First-principles data

zirconium titanium tin selenide ZrTi2Sn2Se10 [C2/m], ultrathin sheet, 1 layer / DFT (LDA) / ionisation energy 5.73 eV
(010) ordered Mg0.5Cd0.5O surface [Pmmn], 9.0 Å film / r²SCAN+rVV10 / ionisation energy 5.19 eV
CaAgF3 [R3c], (11-20) surface, 8.9 Å film / DFT (r2SCAN) / ionisation energy 6.05 eV
(110) RbClF surface [I4/mmm], 8.4 Å film / rSCAN / ionisation energy 6.51 eV
ordered GeS0.25Se0.75, ultrathin sheet / hybrid DFT (HSE06) / ionisation energy 4.55 eV
(11-20) In4AlN3P2 surface [R3m], 7.3 Å film / BEEF-vdW / ionisation energy 5.35 eV
(10-10) ordered Cs0.5K0.5NaTe surface [P-3m1], 4.6 Å film / AM05 / ionisation energy 2.67 eV
(110) GaAlNP surface [Pmc21], 15.2 Å film / DFT-PBEsol / ionisation energy 5.19 eV
(100) Ag5F4Br surface [I4/m], 11.7 Å film / DFT-PBEsol / ionisation energy 5.59 eV
(110) Si surface [C2/m], 10.8 Å film, hydrogen-capped / r²SCAN+rVV10 / ionisation energy 5.48 eV
CaAgSb [Pnma], (010) surface, 9.1 Å film / DFT-PBEsol / ionisation energy 3.72 eV
(100) MgAl2GeO6 surface [C2/c], 7.9 Å film / HISS / ionisation energy 9.24 eV
vanadium sulfide V2S3 [R-3c], (10-11) facet, 4.6 Å film / hybrid DFT (HSE06) (remark: doubtful) / ionisation energy 5.89 eV
FePb2C6N6 [P-3], ultrathin sheet, 2 layers / HISS / ionisation energy 5.71 eV
(11-20) MgPb4S2Se3 surface [R3m], 6.2 Å film / vdW-DF2 (remark: doubtful: the cells may differ in a second way, such as a distortion that only some of them made, so their differences needn't come from the stated change) / ionisation energy 4.80 eV
uranium lanthanum oxide ULa2O6 [P-3m1], (11-20) facet, 3.9 Å film / r²SCAN+rVV10 / ionisation energy 5.37 eV
(11-20) ordered In0.6Ga0.4As0.4Sb0.6 surface [R3m], 8.8 Å film / DFT (r2SCAN) / ionisation energy 4.91 eV
Ag2TeI6 [P-31m], sheet, 4 layers / r²SCAN+D3(BJ) / ionisation energy 5.92 eV
titanium niobium oxide TiNbO4 [I41md], (110) facet, 9.4 Å film / HISS (remark: doubtful: this k-mesh is coarse for a metal) / ionisation energy 5.40 eV
(110) ordered InP0.5As0.5 surface [Pca21], 10.3 Å film / hybrid DFT (HSE06) / ionisation energy 4.97 eV
(100) TlSe-type KInS2 surface [I4/mcm], 15.4 Å film / MGGAC / ionisation energy 6.65 eV
vanadium selenide VSe2 [P-6m2], ultrathin sheet, 4 layers / r²SCAN+rVV10 / ionisation energy 5.51 eV
(100) ordered In0.4Ga0.2Al0.4Sb surface [I-4m2], 4.5 Å film / hybrid DFT (HSE06) / ionisation energy 5.19 eV
(010) ordered Cd0.25Zn0.75Se0.5Te0.5 surface [Cm], 10.5 Å film / HISS / ionisation energy 6.24 eV